DFT results

Si$_{5}$S$_{6}$ [C2/m], uniaxially strained by +1.6% along [100], zero transverse strain / DFT (PBEsol) / density of states within about 0.4 eV of the Fermi level: 0.292 states/eV per atom / energy relative to the unstrained cell: 1.605 meV/atom / uniaxial stress, positive in tension: 1.897 GPa
C3H6N8 [P-1], at 0.5 GPa / PET-OMAD-S+D3(BJ) (machine-learned potential) (remark: without LO-TO splitting) / highest zone-center phonon frequency: 3341 cm-1